Calculated properties

crystal; space group; functional; net magnetic moment [μB per atom]
AgBiO2; #11; optB86b-vdW; 0.00